Computed values

| Formula | Space group | System | Theory | Remark | Result |
|---|---|---|---|---|---|
| ScNbF₇ | #102 | element: F, temperature: 800, vacancies: 0 | PET-OMat corrected by BEEF-vdW, by classical dynamics | - | log₁₀ of the MD-simulated 800 K F self-diffusivity D* (defect-free lattice, DFT-corrected machine-learning potential, may be an upper limit) -5.46 cm²/s; base-10 logarithm of the fluorine ion conductivity (or its upper limit) in the pristine crystal at 800 K from molecular dynamics using a DFT-corrected interatomic potential -0.42 S/cm |
| YMgAlGeO₆ | #5 | - | r²SCAN | - | formation energy per atom -2.98 eV/atom |
| B20 CoGe | P213 | (201) surface | r²SCAN | - | E_surf 1.23 J/m2 |
| Nb4FeOs3Sb4 | P-43m | (110) surface, no spin | r²SCAN | - | E_surf 2.28 J/m2 |
| La5CSb3 | P63/mcm | (21-30) surface | r²SCAN | - | vacuum work function 3.49 eV |
| InIrS₃ | #160 | - | optB86b-vdW | - | magnetic moment 0.00 μB per atom |
| Ni2Th7O12 | P-3m1 | - | r²SCAN | - | formation energy per atom -3.62 eV/atom |
| LuYCu₂O₄ | #166 | - | r²SCAN | - | energy separation between the CBM and the opposite-spin conduction band edge 0.00 eV; interband spacing to the next-higher band at the electron band edge 1.48 eV; smallest energy separation to the next band among states near the valence band maximum 0.00 eV; mh* along the lightest direction 2.23 m_e; largest principal effective mass of holes 10.03 m_e; abs(Ev↑ − Ev↓) 0.00 eV |
| Pd30Zn4As | Pmmm | - | r²SCAN | - | bulk modulus 176 GPa |
| Sr₃Ru₂O₉ | #166 | - | r²SCAN | - | mean atomic volume 12.4 Å3/atom |
| KAgV₂F₁₂ | #148 | - | HSE06 | - | computed band gap Eg 3.16 eV |
| CaMgS2 | R-3m | - | r2SCAN+rVV10 | no self-trapped carrier was found | hole self-trapping energy 0.00 eV |
| Sr₇PbO₈ | #225 | - | r2SCAN+rVV10 | - | formation energy per atom -2.81 eV/atom |
| Ca₃MgSnTe₅ | #156 | - | r2SCAN+rVV10 | - | formation energy per atom -1.39 eV/atom |
| Rh₅CuIn₆ | #59 | - | r2SCAN+rVV10 | - | mean atomic volume 16.3 Å3/atom |
| Nb₂₀Co₃Pt₆Al | #10 | - | r²SCAN | - | largest local moment 1.56 μ_B; energy gain of the FM state over the most stable alternative spin configuration -13 meV per magnetic atom |
| CuMnS₂ | #12 | - | r²SCAN | - | shear modulus 20 GPa; Young's modulus of elasticity 55 GPa |
| Mg5O4F2 | P-3m1 | - | r²SCAN | - | magnetic moment 0.00 μB per atom |
| La₄Bi₃Te | #65 | - | r2SCAN+rVV10 | - | shear modulus 31 GPa; Young's modulus of elasticity 78 GPa |
| ScIrO₃ | #148 | - | HSE06 | - | computed minimum direct band gap 3.52 eV; computed SOC-corrected band gap 3.26 eV |
| Cu₂Al₂Te₃Se | #5 | - | derived from a search for surface states (r2SCAN) | may differ on a face or cut of like energy | surface-to-bulk band gap ratio (semilocal DFT) 100 % |
| Ca₄Al₂Sb₂Se₃ | #164 | - | r²SCAN | - | D_calc 3.85 g/cm^3; energy relative to competing phases 24 meV atom⁻¹; cohesive energy 4.07 eV/atom |
| Mg3Sc4N6 | R-3m | - | r²SCAN | - | formation energy per atom -1.50 eV/atom |
| VCu (201) surface | #129 | - | r²SCAN | - | E_surf 2.21 J/m2 |